{"formula": "FeSnNi6", "sg": "P4/mmm", "xc": "PBEsol", "reflectivity at 589 nm [%]": 67.69, "real part of the complex refractive index at 589 nm": 2.313, "extinction coefficient at 589 nm": 4.202, "real part of the complex refractive index at 193 nm": 1.329, "extinction coefficient at 193 nm": 2.042}
{"formula": "TiMoCN", "sg": "R3m", "xc": "PBEsol", "volume per atom [Å³ per atom]": 9.8}
{"formula": "PdSiSe₃", "sg": "C2/m", "xc": "GLLB-SC", "hole effective mass (harmonic mean over directions) [m₀]": 1.189}
{"formula": "ordered Sn₂HgS₁.₅Te₁.₅", "sg": "Pm", "xc": "r2SCAN+rVV10", "theoretical direct band gap [eV]": 0.854}
{"formula": "thallium nitrite", "sg": "P3₁21", "case": "+2.4% biaxial strain in the (0001) plane, other dimensions held", "xc": "optB88-vdW", "electron effective mass m* [m₀]": 1.16}
{"formula": "LaCsSeTe", "sg": "R3m", "xc": "PET-OMat-S (machine-learned potential)", "elastic constant C44 [GPa]": 15.10, "ν_VRH": 0.266, "polycrystalline longitudinal sound velocity [km/s]": 3.073, "polycrystalline transverse sound velocity [km/s]": 1.736, "Debye temperature from elastic constants [K]": 167.7}
{"formula": "Pd₃Pt₃Ge₈", "sg": "Pm", "case": "Pm order with 50% unlike pairs", "xc": "PBEsol", "density of states within about 0.4 eV of the Fermi energy [states/eV per atom]": 0.349, "relative energy vs. the P2/m ordering with 100% heteroatomic pairs [meV/atom]": 1.539}
{"formula": "K2Hg2STeSe", "sg": "Cm", "xc": "MACE-MPA-0 (machine-learned potential)", "Voigt–Reuss–Hill shear modulus [GPa]": 3.47, "isotropic Young's modulus in the Voigt–Reuss–Hill (VRH) scheme [GPa]": 9.62, "ν_VRH": 0.387, "polycrystalline longitudinal sound velocity [km/s]": 1.935, "polycrystalline transverse sound velocity [km/s]": 0.830, "Debye temperature from elastic constants [K]": 86.33}
{"formula": "Mg₂ScAg", "sg": "I4/mmm", "xc": "r2SCAN", "volume per atom [Å³ per atom]": 20.6}
{"formula": "Fe₂Rh₃Pt₂", "sg": "C2/m", "xc": "PET-OMat-S (machine-learned potential)", "remark": "not the ground state", "formation energy from the elements [eV atom⁻¹]": -0.11}
{"formula": "TlRhSe₂", "sg": "R3̄m", "xc": "PBEsol", "elastic constant C13 [GPa]": 48.30, "elastic constant C33 [GPa]": 62.74, "elastic constant C44 [GPa]": 19.53, "ν_VRH": 0.348, "polycrystalline longitudinal sound velocity [km/s]": 3.179, "polycrystalline transverse sound velocity [km/s]": 1.534}
{"formula": "zirconium dialuminide", "sg": "P6₂22", "xc": "HSE06", "remark": "doubtful: the cell is unstable against strain in DFT", "elastic constant C11 [GPa]": 83.35, "elastic constant C12 [GPa]": 117.7, "elastic constant C13 [GPa]": 44.57, "elastic constant C33 [GPa]": 235.7, "elastic constant C44 [GPa]": -108.2}
{"formula": "B₃N₂As", "sg": "Fmm2", "case": "on the lattice of B3N2P", "xc": "SOGGA", "density of states within about 0.2 eV of the Fermi energy [states/eV per atom]": 0.136}
{"formula": "Lu₆Cu₂ZnAg₃", "sg": "I4mm", "xc": "PBEsol", "bulk modulus B0 [GPa]": 84}
{"formula": "MgPb₃Sn₂Se₆", "sg": "P3m1", "xc": "r2SCAN", "remark": "doubtful: the gap is so narrow that the bands may be inverted", "electron effective mass m* [m₀]": 0.23}
{"formula": "GdCoPbSi2", "sg": "Aem2", "xc": "HSE06", "magnetization M [μ_B/atom]": 1.39}
{"formula": "BaLi₂Ga", "sg": "R3̄m", "xc": "r2SCAN", "volume per atom [Å³ per atom]": 27.0}
{"formula": "C₂F₆Se", "sg": "P2₁/m", "case": "at 3 GPa", "xc": "rev-vdW-DF2", "theoretical VBM–CBM gap [eV]": 2.71}
{"formula": "HgBe₃S₃Te", "sg": "P3m1", "xc": "PET-MAD-S 1.6+D3(BJ) (machine-learned potential)", "remark": "without LO-TO splitting", "highest optical phonon frequency at Γ [cm^-1]": 634}
{"formula": "SnSSe", "sg": "Pm", "xc": "LDA", "remark": "doubtful: it includes the strain energy of another functional's geometry", "formation energy from the elements [eV atom⁻¹]": -0.42}
{"formula": "MgAg₂SiSSe₃", "sg": "Cm", "xc": "PET-OMat-S (machine-learned potential)", "Voigt–Reuss–Hill shear modulus [GPa]": 15.81, "isotropic Young's modulus in the Voigt–Reuss–Hill (VRH) scheme [GPa]": 42.90, "ν_VRH": 0.357, "polycrystalline longitudinal sound velocity [km/s]": 3.976, "polycrystalline transverse sound velocity [km/s]": 1.875, "Debye temperature from elastic constants [K]": 215.5}
{"formula": "KAgH₃", "sg": "I4/mmm", "xc": "vdW-DF2", "volume per atom [Å³ per atom]": 15.5}
{"formula": "Cu2ZnSnS4", "sg": "I-42m", "case": "+1.5% uniaxial strain along [110]", "xc": "HSE06", "theoretical VBM–CBM gap [eV]": 1.27}
{"formula": "NpSbS", "sg": "P4/nmm", "xc": "HSE06", "remark": "doubtful", "lowest zone-centre optic mode frequency (negative when imaginary) [cm^-1]": -140.2}